Computed values

orthorhombic SiGe in Pmm2 by Tersoff (force field) => lowest zone-centre optic mode frequency (negative when imaginary) 88.44 cm-1
trigonal Pb3HfTi2O9 in P-3m1 by DFT-PBE => formation energy -2.4 eV atom⁻¹
MnFePd6 in P4/mmm by PW91 => density of states within about 0.2 eV of the Fermi energy 0.745 states/eV per atom, degree of spin polarisation around E_F -15.25 %, maximum local spin moment 3.867 Bohr magnetons
gray antimony (Sb) by DFT-PBEsol (remark: doubtful) => density of states within about 0.2 eV of the Fermi energy 0.066 states/eV per atom
Fe2CoPd2Ni in Amm2, +3% uniaxial strain along [010] by DFT-r2SCAN => density of states within about 0.2 eV of the Fermi energy 0.690 states/eV per atom, degree of spin polarisation around E_F -59.45 %, maximum local spin moment 3.236 Bohr magnetons
rhombohedral CdHgS2 in R3m, (0001) in-plane biaxial strain of -1.2% by DFT-r2SCAN => E_strain 2.339 meV atom⁻¹, average in-plane normal stress (+ tensile, − compressive) -1.145 GPa
orthorhombic Ba3Ti2SnO9 in Cmmm by DFT-r2SCAN => volume 13 Å^3/atom
orthorhombic Cd2HgSTe2 in Imm2, +0.8% uniaxial strain parallel to [001] by DFT-HSE06 => computed energy gap 0.6 eV